First-principles data

rev-vdW-DF2 predicts that the reaction MoH(Cp)* → Mo(Cp)* + H* on Mo/Si-terminated tetragonal MoSi2(110) has a molybdenum-hydrogen distance in the activated complex (bond being broken) of 2.71 Å, a modulus of the imaginary harmonic frequency of the transition structure on a rigid slab of 304 1/cm, a net charge on the adsorbate at the saddle point (Bader partitioning) of -0.10 e and a change in forward activation energy on including zero-point energy of -0.05 eV.